According to LAK on r2SCAN geometries, an O atom (bonded to 3 In and 1 Zn; to 2 In and 1 Zn without the defect; 2.51 Å from the defect) at interstitial H (charge -1; as H on metal; nearest metals In at 1.9 Å, In at 2.2 Å, Ga at 2.6 Å, Ga at 2.6 Å and Zn at 2.8 Å) in amorphous-phase InGaZnO4 (remark: such values missed their lab check; a learned potential made the glass; usually not the lowest form at this charge) has an oxygen-17 quadrupolar coupling C_Q of 1.77 MHz.